{"formula": "cinnabar-type HgO", "case": "Co_{Hg}, with 8.33% cobalt", "xc": "SOGGA11-X", "calculated gap between filled and empty levels [eV]": 3.657, "net spin moment of the cell [μB]": 3, "largest spin moment on one atom [μB]": 2.709}
{"formula": "Au₂Cu (001)", "sg": "#139", "case": "16.5 Å slab", "xc": "r²SCAN", "work function [eV]": 4.93}
{"formula": "Fe₇Pt₆Pd", "sg": "#123", "case": "Ru_{Fe} (site 1 of 4), with 14.3% ruthenium", "xc": "LDA", "density of states within about 0.4 eV of the Fermi level [states/eV per atom]": 0.944, "spin polarisation near the Fermi level [%]": -25.88, "net spin moment of the cell [μB]": 18.79, "largest spin moment on one atom [μB]": 2.878}
{"formula": "ordered In₀.₅Al₀.₅S (100)", "sg": "#140", "case": "11.7 Å slab", "xc": "PBEsol", "density of states within about 0.2 eV of the Fermi level [states/eV per atom]": 0.112}
{"formula": "Mg₆S₅Se", "sg": "#12", "xc": "PBEsol", "remark": "without LO-TO splitting", "highest zone-center phonon frequency [cm⁻¹]": 357}
{"formula": "PdAl₅", "sg": "#140", "case": "Cd_{Al} (9-fold site), 1 in every 40 substituted", "xc": "PET-MAD-S 1.6 (machine-learned potential)", "substitution energy [eV]": 0.48}
{"formula": "Zr2PtGa2", "sg": "P4/mbm", "case": "neutral Zr-on-Ga antisite, 30-atom cell", "xc": "PBEsol", "density of states within about 0.4 eV of the Fermi level [states/eV per atom]": 0.507}
{"formula": "Mn₂B (010)", "sg": "#70", "case": "5.3 Å slab", "xc": "LDA", "remark": "doubtful", "net magnetic moment [μB per atom]": 0.93}
{"formula": "SrNiCu₂ (112̄0)", "sg": "#166", "case": "8.2 Å slab", "xc": "TM", "density of states within about 0.2 eV of the Fermi level [states/eV per atom]": 0.523}
{"formula": "A15 V₃Co", "case": "W_{V}, 1 in every 24 substituted", "xc": "GAM", "density of states within about 0.4 eV of the Fermi level [states/eV per atom]": 1.155}
{"formula": "ScMoNi₆", "sg": "#25", "xc": "PBEsol", "density of states within about 0.4 eV of the Fermi level [states/eV per atom]": 0.846}
{"formula": "Y3Pd3Ag2", "sg": "P63/mcm", "case": "(10-11) surface, 11.0 Å film", "xc": "BEEF-vdW", "work function [eV]": 3.72}